Simulation summary

Calculations on Se incorporated on the P sublattice in OP$_{3}$S$_{4}$Sc$_{8}$ [#166] (on 1 of 6 sublattice sites) with MACE-MPA-0 (machine-learned potential) yield a substitution energy of 0.12 eV.